First-principles data

HSE06 run on Mg2Co3O8 [P-1] finished: calculated energy gap = 2.53 eV
r2SCAN run on LuAu2 [I4/mmm] finished: Fermi-level DOS projected onto Lu 5d orbitals (per eV per Lu atom) = 0.47, Fermi-level DOS projected onto Lu 4f orbitals (per eV per Lu atom) = 0.001, Fermi-level DOS projected onto Au 5d orbitals (per eV per Au atom) = 0.030
r2SCAN run on Ca3RhN3 [Cmcm] finished: atomic volume = 15.6 Å^3/atom
r2SCAN run on PtZnSi [Pnma] finished: Fermi-level DOS projected onto Pt 5d orbitals (per eV per Pt atom) = 0.22, Fermi-level DOS projected onto Zn 3d orbitals (per eV per Zn atom) = 0.009, Fermi-level DOS projected onto Si 3p orbitals (per eV per Si atom) = 0.40
r2SCAN+rVV10 run on K2HoScTe4 [P2/m] finished: shortest Sc–Te bond length = 2.97 angstrom, shortest Ho–Te bond length = 3.05 angstrom, shortest K–Te bond length = 3.43 angstrom
r2SCAN+rVV10 run on MgBr2 [P-3m1] finished: elastic stiffness C11 = 64.4 GPa, elastic stiffness C12 = 17.6 GPa, elastic stiffness C13 = 7.3 GPa, elastic stiffness C33 = 24.3 GPa, elastic stiffness C44 = 5.8 GPa, elastic stiffness C14 = -1.5 GPa
r2SCAN+rVV10 shifted to the HSE06 gap run on Rb2OsCl6 [I4/mmm] finished: calculated absorption onset energy minus bandgap = 1.29 eV, lowest photon energy with direct absorption coefficient α_dir ≥ 10 μm⁻¹ = 2.85 eV, direct contribution to the absorption coefficient at 589 nm = 0.35 per μm, ideal solar cell efficiency for a 0.5 μm thick absorber with direct absorption only = 4.9 %
r2SCAN+rVV10 shifted to the HSE06 gap run on ZrTeS4 [Pmn21] finished: refractive index extrapolated to infinite wavelength = 3.44, electronic contribution to the dielectric constant = 11.8, n at 589 nm = 4.59, long-wavelength refractive-index anisotropy = 1.029, birefringence Δn at 589 nm = 2.042, lowest photon energy with direct absorption coefficient α_dir ≥ 1 μm⁻¹ = 1.68 eV
r2SCAN run on Gd2OsIrP2O2 [P-4m2] finished: real part of the relative permittivity at 633 nm = 16, ε2 at 633 nm = 9.3
r2SCAN with spin–orbit coupling run on C18H14F4N2O2 [P-1] finished: valence-band spin-splitting energy = 0.00 meV, valence-band spin-splitting coefficient α = 0.00 eV Å, SOC-induced conduction-band spin splitting = 0.00 meV, conduction-band spin-splitting constant α = 0.00 eV Å
r2SCAN run on ZnAlF5·2H2O [Imma] finished: elastic stiffness C11 = 171 GPa, elastic stiffness C12 = 60.5 GPa, elastic stiffness C13 = 55.2 GPa, elastic stiffness C22 = 107 GPa, elastic stiffness C23 = 51.9 GPa, elastic stiffness C33 = 88.1 GPa
r2SCAN run on SrRuSi2 [P21/m], 99Ru Mössbauer spectrum finished: Ru Mössbauer shift δ (w.r.t. Ru metal) = -0.30 mm/s, eQV_zz(Ru) = 0.28 mm/s, Vzz at the Ru nucleus = 3.61 ×10²¹ V/m², (Vxx − Vyy)/Vzz at the Ru site = 0.37
r2SCAN run on Cu2NiSe4 [P-1] finished: avg. spin mag. moment per Ni (own + induced) = 0.57 μB
r2SCAN+rVV10 run on Rb2TaI8 [C2/m] finished: mean atoms-in-molecules (AIM) basin volume for Rb = 30.1 Å³, mean atoms-in-molecules (AIM) basin volume for Ta = 14.4 Å³, mean atoms-in-molecules (AIM) basin volume for I = 50.0 Å³
r2SCAN+rVV10 run on RbPaAt6 [C2/m] finished: rubidium 4p occupation number per atom = 6.0, barycentre of the filled part of the Rb 4p band referenced to the valence band edge Ev = -11.21 eV, protactinium 6d occupation number per atom = 2.8, barycentre of the filled part of the Pa 6d band referenced to the valence band edge Ev = -3.17 eV, protactinium 5f occupation number per atom = 1.7, barycentre of the filled part of the Pa 5f band referenced to the valence band edge Ev = -1.15 eV
HSE06 run on Cs2TlScBr6 [R-3] finished: calculated energy gap = 4.00 eV